Calculated properties

With rSCAN, we obtain for In10SbP3As6 (P1) (remark: doubtful: it includes the strain energy of another functional's geometry) an energy of mixing from In5P2As3 and In5Sb2As3 in the C2 structure of 6.981 meV/atom.
Calculations on In5SbPAs3 (P1) with B3LYP (remark: doubtful: it includes the strain energy of another functional's geometry) yield an energy of mixing from In5P2As3 and In5Sb2As3 in the C2 structure of 16.16 meV/atom.